formula  method  newly formed Nb–O bond distance in product 1 [Å]  Nb-O Mayer BO (bond formed, product 1)  Nb Hirshfeld charge (first product) [e]  new H–N bond length in the second product [Å]  Mayer bond order of the new H-N bond in the second product
gas-phase protolysis Nb(N(CH3)2)5 + CH3CH(CH3)OH → Nb(CH3CH(CH3)O)(N(CH3)2)4 + HN(CH3)2  ωB97X-D3(BJ)  1.94  0.89  0.88  1.01  0.98